Simulation summary

La2Re3O9 (space group P63/m), (0001) surface
functional: r²SCAN
ionization potential: 4.1 eV

scheelite-type yttrium vanadate (space group I4_1/a, tetragonal), (001)-oriented surface
functional: r²SCAN
ionization potential: 7.6 eV

magnesium silicon nitride (MgSiN2) (space group R-3m, rhombohedral), (10-14)-oriented surface
functional: r²SCAN
ionization potential: 4.8 eV

SnGeSe3 (space group C2/m, monoclinic), (001)-oriented surface
functional: r2SCAN+rVV10
ionization potential: 5.5 eV

Cs4TeS (space group P4/mmm), (101) surface
functional: r²SCAN
ionization potential: 2.9 eV

Nb2AlO6 (space group P4_2/mnm, tetragonal), (110)-oriented surface
functional: r²SCAN
ionization potential: 5.1 eV

ordered CrSeI0.5Br0.5 (space group Imm2, orthorhombic), (110)-oriented surface
functional: r2SCAN+rVV10
ionization potential: 5.7 eV

Zn4P2S (space group P4_2/nmc, tetragonal), (103)-oriented surface
functional: r2SCAN+rVV10
ionization potential: 4.4 eV